First-principles data

gaseous Fe(CO), name: carbonyliron by r2SCAN-D4//ωB97X-D3(BJ) (remark: a ground state's spin is unsure; the neutral has a lower form) -> ionization energy (adiabatic) 7.06 eV